| crystal | system | method | remark | desorption energy of the gaseous product [eV] |
|---|---|---|---|---|
| a-SiO2 with 4.1 surface OH sites per nm² | etch step (*O)3Si(OH) + H2O(g) + NH3(g) → (*O)2Si(OH)2 + *OH + NH3(g) (H2O breaking the Si-O back bond, with NH3 as the proton's relay), reaction site: Si, initial bonds to O: 1.59, 1.62, 1.64 and 1.65 Å, bond broken: 1.62 Å, cell area: 1.45 nm² | HSE06-D3(BJ)//r2SCAN+rVV10 with a ωB97M-V cluster correction | not checked against measurements; a better way to the gas may need less; one patch of a glass that a learned potential made; one site of one small amorphous model; the surface is metastable, as it has a lower form | 0.77 |